Relaxed structures from a DFT study of these cases:
- Nb in place of one Mo atom 0.1 Å below the Mo/Si-terminated tetragonal MoSi2(110) surface
- Nb in place of one Mo atom 2.3 Å below the Mo/Si-terminated tetragonal MoSi2(110) surface
- Nb in place of one Mo atom 4.6 Å below the Mo/Si-terminated tetragonal MoSi2(110) surface

They can include metastable forms, forms that only their symmetry keeps from distorting, and reference structures, such as a clean host or a free molecule. Many lattices were held, and may come from another functional. Learned potentials proposed many of the starting structures, and made any amorphous part.

A slab (17 Mo, 1 Nb and 36 Si atoms), relaxed in rev-vdW-DF2 with the first 18 atoms held:
54
Lattice="7.8727 0 0 -3.9298 6.8142 0 0 0 24.9" pbc="T T F"
Si -0.647 1.121 5.5
Mo 1.969 1.136 5.5
Si 4.585 1.15 5.5
Mo -1.965 3.407 5.5
Si 0.651 3.421 5.5
Si 3.292 3.393 5.5
Si -3.283 5.693 5.5
Si -0.642 5.664 5.5
Mo 1.974 5.678 5.5
Mo 0 0 7.773
Si 2.616 0.014 7.773
Si -1.318 2.286 7.773
Si 1.322 2.257 7.773
Mo 3.938 2.271 7.773
Si -2.612 4.529 7.773
Mo 0.004 4.543 7.773
Si 2.62 4.557 7.773
Si 1.327 6.8 7.773
Si -0.649 1.125 10.048
Mo 1.97 1.136 10.038
Si 4.587 1.147 10.049
Mo -1.965 3.407 10.038
Si 0.653 3.418 10.048
Si 3.29 3.396 10.049
Si -3.281 5.69 10.048
Si -0.644 5.667 10.048
Mo 1.974 5.679 10.038
Mo 0.007 0.004 12.31
Si 2.621 0.01 12.32
Si 1.321 2.263 12.32
Mo 3.939 2.271 12.309
Si 6.556 2.28 12.32
Mo -0.002 4.539 12.31
Si 2.626 4.547 12.318
Si 5.257 4.533 12.32
Si 1.321 6.81 12.318
Mo 1.974 5.678 14.533
Mo 1.976 1.14 14.578
Si 7.222 1.118 14.602
Si 4.58 1.16 14.633
Si 0.655 3.425 14.601
Si 3.298 3.383 14.633
Mo 5.9 3.403 14.578
Si -0.637 5.666 14.601
Si 4.585 5.691 14.602
Mo 0.019 4.551 16.751
Si 2.601 4.591 16.816
Si 1.346 6.766 16.817
Mo 3.928 6.805 16.751
Si 1.281 2.231 16.869
Si -1.277 2.311 16.869
Si -2.569 4.551 16.869
Si -1.357 6.806 16.869
Nb 3.938 2.271 16.951

A slab (17 Mo, 1 Nb and 36 Si atoms), relaxed in rev-vdW-DF2 with the first 18 atoms held:
54
Lattice="7.8727 0 0 -3.9298 6.8142 0 0 0 24.9" pbc="T T F"
Si -0.647 1.121 5.5
Mo 1.969 1.136 5.5
Si 4.585 1.15 5.5
Mo -1.965 3.407 5.5
Si 0.651 3.421 5.5
Si 3.292 3.393 5.5
Si -3.283 5.693 5.5
Si -0.642 5.664 5.5
Mo 1.974 5.678 5.5
Mo 0 0 7.773
Si 2.616 0.014 7.773
Si -1.318 2.286 7.773
Si 1.322 2.257 7.773
Mo 3.938 2.271 7.773
Si -2.612 4.529 7.773
Mo 0.004 4.543 7.773
Si 2.62 4.557 7.773
Si 1.327 6.8 7.773
Mo 1.97 1.136 10.037
Mo -1.965 3.407 10.034
Mo 1.973 5.678 10.037
Si -0.649 1.126 10.052
Si 4.588 1.146 10.051
Si 0.653 3.417 10.051
Si 3.29 3.397 10.051
Si -3.281 5.689 10.052
Si -0.645 5.668 10.051
Mo 0 0 12.303
Si 2.619 0.007 12.325
Si -1.312 2.276 12.315
Si 1.318 2.263 12.324
Mo 3.938 2.271 12.305
Si -2.617 4.539 12.315
Mo 0.005 4.543 12.306
Si 2.625 4.551 12.325
Si 1.324 6.807 12.324
Si -0.642 1.114 14.618
Mo 1.976 1.14 14.567
Si 4.573 1.138 14.623
Nb -1.965 3.407 14.611
Si 0.668 3.426 14.623
Si 3.275 3.388 14.622
Si -3.287 5.701 14.618
Si -0.63 5.676 14.622
Mo 1.967 5.675 14.566
Mo 0 0 16.784
Mo 3.923 2.262 16.798
Mo 0.02 4.552 16.798
Si 2.602 0.028 16.867
Si 1.327 2.239 16.868
Si -1.323 2.294 16.95
Si -2.607 4.52 16.95
Si 2.615 4.576 16.867
Si 1.341 6.786 16.868

A slab (17 Mo, 1 Nb and 36 Si atoms), relaxed in rev-vdW-DF2 with the first 18 atoms held:
54
Lattice="7.8727 0 0 -3.9298 6.8142 0 0 0 24.9" pbc="T T F"
Si -0.647 1.121 5.5
Mo 1.969 1.136 5.5
Si 4.585 1.15 5.5
Mo -1.965 3.407 5.5
Si 0.651 3.421 5.5
Si 3.292 3.393 5.5
Si -3.283 5.693 5.5
Si -0.642 5.664 5.5
Mo 1.974 5.678 5.5
Mo 0 0 7.773
Si 2.616 0.014 7.773
Si -1.318 2.286 7.773
Si 1.322 2.257 7.773
Mo 3.938 2.271 7.773
Si -2.612 4.529 7.773
Mo 0.004 4.543 7.773
Si 2.62 4.557 7.773
Si 1.327 6.8 7.773
Mo 1.963 1.133 10.036
Si 4.591 1.141 10.043
Mo -1.958 3.411 10.036
Si 3.287 3.402 10.043
Mo 1.974 5.679 10.032
Si -0.649 1.125 10.058
Si 0.654 3.419 10.057
Si -3.281 5.69 10.057
Si -0.644 5.668 10.058
Mo 0.005 0.003 12.327
Si -1.299 2.281 12.337
Si 1.305 2.263 12.336
Nb 3.939 2.272 12.329
Si -2.606 4.548 12.336
Mo 0.001 4.541 12.327
Si 2.621 4.558 12.337
Si -1.318 6.811 12.337
Si 1.328 6.801 12.337
Mo 1.963 1.133 14.601
Si 7.225 1.119 14.634
Mo -1.958 3.412 14.601
Si 0.652 3.426 14.635
Si -0.639 5.665 14.634
Mo 1.974 5.68 14.602
Si 4.587 5.695 14.635
Si 4.584 1.154 14.653
Si 3.294 3.392 14.652
Mo -0.001 0.001 16.798
Mo 3.938 2.273 16.817
Mo 0.004 4.544 16.798
Si 2.605 0.033 16.896
Si 1.331 2.241 16.896
Si -1.328 2.304 16.896
Si -2.602 4.513 16.896
Si 2.61 4.575 16.892
Si 1.337 6.784 16.894
